First-principles data

## Ni17MgY [R3m]
r2SCAN results
main component Vzz of the EFG tensor at Y: 3.23 ×10²¹ V/m²
yttrium electric field gradient (EFG) asymmetry parameter: 0.00
main component Vzz of the EFG tensor at Mg: 0.50 ×10²¹ V/m²
magnesium electric field gradient (EFG) asymmetry parameter: 0.00
magnitude of CQ(Mg): 2.40 MHz
highest nuclear quadrupole resonance frequency of magnesium: 0.719 MHz

## La2O2(CO3) [Cmcm]
r2SCAN results
main component Vzz of the EFG tensor at La: -7.07 ×10²¹ V/m²
lanthanum electric field gradient (EFG) asymmetry parameter: 0.30
magnitude of CQ(La): 35.2 MHz
highest nuclear quadrupole resonance frequency of lanthanum: 7.48 MHz
main component Vzz of the EFG tensor at C: 2.95 ×10²¹ V/m²
carbon electric field gradient (EFG) asymmetry parameter: 0.14

## AcZn3N3 [P63/m]
r2SCAN results
main component Vzz of the EFG tensor at Zn: 17.8 ×10²¹ V/m²
zinc electric field gradient (EFG) asymmetry parameter: 0.10
magnitude of CQ(Zn): 52.6 MHz
highest nuclear quadrupole resonance frequency of zinc: 15.8 MHz
main component Vzz of the EFG tensor at Ac: -11.0 ×10²¹ V/m²
actinium electric field gradient (EFG) asymmetry parameter: 0.00

## Mo3Sc2Ge4 [Pnma]
r2SCAN results
main component Vzz of the EFG tensor at Sc: -0.51 ×10²¹ V/m²
scandium electric field gradient (EFG) asymmetry parameter: 0.54
magnitude of CQ(Sc): 2.72 MHz
highest nuclear quadrupole resonance frequency of scandium: 0.564 MHz

## V4Hf2Si3C3 [C2/c]
r2SCAN results
main component Vzz of the EFG tensor at Hf: -5.85 ×10²¹ V/m²
hafnium electric field gradient (EFG) asymmetry parameter: 0.61
magnitude of CQ(Hf): 477 MHz
highest nuclear quadrupole resonance frequency of hafnium: 98.1 MHz

## AlPt2Si [P21/m]
r2SCAN results
main component Vzz of the EFG tensor at Al: 0.92 ×10²¹ V/m²
aluminum electric field gradient (EFG) asymmetry parameter: 0.84
magnitude of CQ(Al): 3.25 MHz
highest nuclear quadrupole resonance frequency of aluminum: 0.881 MHz
main component Vzz of the EFG tensor at Si: 2.34 ×10²¹ V/m²
silicon electric field gradient (EFG) asymmetry parameter: 0.89

## InVSc2N [P4/mmm]
r2SCAN results
main component Vzz of the EFG tensor at N: 0.43 ×10²¹ V/m²
nitrogen electric field gradient (EFG) asymmetry parameter: 0.00
magnitude of CQ(N): 0.215 MHz
highest nuclear quadrupole resonance frequency of nitrogen: 0.161 MHz

## TlScGeSe3 [P21/m]
r2SCAN+rVV10 results
main component Vzz of the EFG tensor at Ge: -6.53 ×10²¹ V/m²
germanium electric field gradient (EFG) asymmetry parameter: 0.32
magnitude of CQ(Ge): 30.9 MHz
highest nuclear quadrupole resonance frequency of germanium: 5.11 MHz

## ZnCdSeS [R3m]
r2SCAN results
main component Vzz of the EFG tensor at Se: 8.75 ×10²¹ V/m²
selenium electric field gradient (EFG) asymmetry parameter: 0.00
main component Vzz of the EFG tensor at S: -1.84 ×10²¹ V/m²
sulfur electric field gradient (EFG) asymmetry parameter: 0.00
magnitude of CQ(S): 3.09 MHz
highest nuclear quadrupole resonance frequency of sulfur: 1.55 MHz

## CaBaAsI [R3m]
r2SCAN+rVV10 results
main component Vzz of the EFG tensor at I: 0.49 ×10²¹ V/m²
iodine electric field gradient (EFG) asymmetry parameter: 0.00
magnitude of CQ(I): 8.10 MHz
highest nuclear quadrupole resonance frequency of iodine: 2.43 MHz

## Al4SrTe7 [Pmn21]
r2SCAN+rVV10 results
main component Vzz of the EFG tensor at Sr: -3.45 ×10²¹ V/m²
strontium electric field gradient (EFG) asymmetry parameter: 0.50
magnitude of CQ(Sr): 25.4 MHz
highest nuclear quadrupole resonance frequency of strontium: 4.15 MHz

## AcMnAsO6 [P312]
r2SCAN+U results
main component Vzz of the EFG tensor at As: 0.50 ×10²¹ V/m²
arsenic electric field gradient (EFG) asymmetry parameter: 0.08
magnitude of CQ(As): 3.76 MHz
highest nuclear quadrupole resonance frequency of arsenic: 1.88 MHz
main component Vzz of the EFG tensor at O: -8.22 ×10²¹ V/m²
oxygen electric field gradient (EFG) asymmetry parameter: 0.98

## In3Zr4Hf2C3 [C2/c]
r2SCAN results
main component Vzz of the EFG tensor at Hf: 11.4 ×10²¹ V/m²
hafnium electric field gradient (EFG) asymmetry parameter: 0.02
magnitude of CQ(Hf): 932 MHz
highest nuclear quadrupole resonance frequency of hafnium: 200 MHz

## AgPdTi [I4mm]
r2SCAN results
main component Vzz of the EFG tensor at Ti: 0.84 ×10²¹ V/m²
titanium electric field gradient (EFG) asymmetry parameter: 0.00
magnitude of CQ(Ti): 5.01 MHz
highest nuclear quadrupole resonance frequency of titanium: 1.07 MHz
main component Vzz of the EFG tensor at Pd: -5.95 ×10²¹ V/m²
palladium electric field gradient (EFG) asymmetry parameter: 0.00

## Sn2Zr5C3 [R-3m]
r2SCAN results
main component Vzz of the EFG tensor at Sn: -31.4 ×10²¹ V/m²
tin electric field gradient (EFG) asymmetry parameter: 0.00

## ErNiB4 [Pbam]
r2SCAN results
main component Vzz of the EFG tensor at Ni: 2.98 ×10²¹ V/m²
nickel electric field gradient (EFG) asymmetry parameter: 0.30
magnitude of CQ(Ni): 11.7 MHz
highest nuclear quadrupole resonance frequency of nickel: 5.92 MHz

## C2H8ClNS [P21/c]
r2SCAN+rVV10 results
main component Vzz of the EFG tensor at N: 2.08 ×10²¹ V/m²
nitrogen electric field gradient (EFG) asymmetry parameter: 0.29
magnitude of CQ(N): 1.03 MHz
highest nuclear quadrupole resonance frequency of nitrogen: 0.843 MHz
main component Vzz of the EFG tensor at S: -23.2 ×10²¹ V/m²
sulfur electric field gradient (EFG) asymmetry parameter: 0.71

## VMnMg14O16 [Pmmm]
r2SCAN+U results
main component Vzz of the EFG tensor at Mn: 1.77 ×10²¹ V/m²
manganese electric field gradient (EFG) asymmetry parameter: 0.67
magnitude of CQ(Mn): 14.2 MHz
highest nuclear quadrupole resonance frequency of manganese: 3.95 MHz
main component Vzz of the EFG tensor at V: 1.41 ×10²¹ V/m²
vanadium electric field gradient (EFG) asymmetry parameter: 0.77

## TcZn3Tl2F12 [R-3m]
r2SCAN results
main component Vzz of the EFG tensor at Tc: 0.75 ×10²¹ V/m²
technetium electric field gradient (EFG) asymmetry parameter: 0.00
magnitude of CQ(Tc): 2.34 MHz
highest nuclear quadrupole resonance frequency of technetium: 0.390 MHz

## Ca3PdZn2 [Pnma]
r2SCAN results
main component Vzz of the EFG tensor at Pd: 5.41 ×10²¹ V/m²
palladium electric field gradient (EFG) asymmetry parameter: 0.42
magnitude of CQ(Pd): 86.4 MHz
highest nuclear quadrupole resonance frequency of palladium: 25.1 MHz

## Sn4InAs5 [R3m]
r2SCAN+rVV10 results
main component Vzz of the EFG tensor at In: -4.49 ×10²¹ V/m²
indium electric field gradient (EFG) asymmetry parameter: 0.00
magnitude of CQ(In): 83.8 MHz
highest nuclear quadrupole resonance frequency of indium: 14.0 MHz

## Co2Sr2LiN3 [C2/c]
r2SCAN results
main component Vzz of the EFG tensor at Li: -0.50 ×10²¹ V/m²
lithium electric field gradient (EFG) asymmetry parameter: 0.01
magnitude of CQ(Li): 0.484 MHz
highest nuclear quadrupole resonance frequency of lithium: 0.242 MHz
main component Vzz of the EFG tensor at Sr: -5.22 ×10²¹ V/m²
strontium electric field gradient (EFG) asymmetry parameter: 0.65

## FeHf2Si2 [P4/mbm]
r2SCAN results
main component Vzz of the EFG tensor at Hf: -7.30 ×10²¹ V/m²
hafnium electric field gradient (EFG) asymmetry parameter: 0.66
magnitude of CQ(Hf): 595 MHz
highest nuclear quadrupole resonance frequency of hafnium: 122 MHz
main component Vzz of the EFG tensor at Fe: -2.11 ×10²¹ V/m²
iron electric field gradient (EFG) asymmetry parameter: 0.00

## Rb2KAuO2 [Pnnm]
r2SCAN+rVV10 results
main component Vzz of the EFG tensor at Rb: 7.89 ×10²¹ V/m²
rubidium electric field gradient (EFG) asymmetry parameter: 0.91
magnitude of CQ(Rb): 25.5 MHz
highest nuclear quadrupole resonance frequency of rubidium: 14.4 MHz
main component Vzz of the EFG tensor at K: 6.78 ×10²¹ V/m²
potassium electric field gradient (EFG) asymmetry parameter: 0.36

## NpB12 [Fm-3m]
r2SCAN results
main component Vzz of the EFG tensor at B: 0.93 ×10²¹ V/m²
boron electric field gradient (EFG) asymmetry parameter: 0.95
magnitude of CQ(B): 0.909 MHz
highest nuclear quadrupole resonance frequency of boron: 0.519 MHz

## BiYLi2S4 [P2/m]
r2SCAN results
main component Vzz of the EFG tensor at Y: -0.71 ×10²¹ V/m²
yttrium electric field gradient (EFG) asymmetry parameter: 0.33
main component Vzz of the EFG tensor at Bi: -2.58 ×10²¹ V/m²
bismuth electric field gradient (EFG) asymmetry parameter: 0.92
magnitude of CQ(Bi): 26.3 MHz
highest nuclear quadrupole resonance frequency of bismuth: 4.07 MHz

## SnHgRb2Te4 [I-42m]
r2SCAN+rVV10 results
main component Vzz of the EFG tensor at Rb: 3.90 ×10²¹ V/m²
rubidium electric field gradient (EFG) asymmetry parameter: 0.25
magnitude of CQ(Rb): 12.6 MHz
highest nuclear quadrupole resonance frequency of rubidium: 6.37 MHz
main component Vzz of the EFG tensor at Sn: -1.64 ×10²¹ V/m²
tin electric field gradient (EFG) asymmetry parameter: 0.00

## CaCoSi4O10 [Ccce]
r2SCAN+U results
main component Vzz of the EFG tensor at Ca: 0.74 ×10²¹ V/m²
calcium electric field gradient (EFG) asymmetry parameter: 0.22
magnitude of CQ(Ca): 0.729 MHz
highest nuclear quadrupole resonance frequency of calcium: 0.155 MHz
main component Vzz of the EFG tensor at Co: 4.27 ×10²¹ V/m²
cobalt electric field gradient (EFG) asymmetry parameter: 0.86

## MgVSiO5 [Cc]
r2SCAN+U results
main component Vzz of the EFG tensor at Mg: 1.90 ×10²¹ V/m²
magnesium electric field gradient (EFG) asymmetry parameter: 0.49
magnitude of CQ(Mg): 9.14 MHz
highest nuclear quadrupole resonance frequency of magnesium: 2.63 MHz
main component Vzz of the EFG tensor at V: 5.80 ×10²¹ V/m²
vanadium electric field gradient (EFG) asymmetry parameter: 0.44

## YMnCoB2 [I-4m2]
r2SCAN results
main component Vzz of the EFG tensor at Co: 2.27 ×10²¹ V/m²
cobalt electric field gradient (EFG) asymmetry parameter: 0.00
magnitude of CQ(Co): 23.0 MHz
highest nuclear quadrupole resonance frequency of cobalt: 4.93 MHz
main component Vzz of the EFG tensor at B: 1.09 ×10²¹ V/m²
boron electric field gradient (EFG) asymmetry parameter: 0.38

## RuCo3Hf4 [I4/mmm]
r2SCAN results
main component Vzz of the EFG tensor at Hf: 2.99 ×10²¹ V/m²
hafnium electric field gradient (EFG) asymmetry parameter: 0.96
magnitude of CQ(Hf): 244 MHz
highest nuclear quadrupole resonance frequency of hafnium: 47.0 MHz
main component Vzz of the EFG tensor at Ru: -0.79 ×10²¹ V/m²
ruthenium electric field gradient (EFG) asymmetry parameter: 0.00

## Hf3Zr3CoAl2 [P-62m]
r2SCAN results
main component Vzz of the EFG tensor at Hf: 3.42 ×10²¹ V/m²
hafnium electric field gradient (EFG) asymmetry parameter: 0.89
magnitude of CQ(Hf): 278 MHz
highest nuclear quadrupole resonance frequency of hafnium: 54.6 MHz
main component Vzz of the EFG tensor at Zr: -8.78 ×10²¹ V/m²
zirconium electric field gradient (EFG) asymmetry parameter: 0.37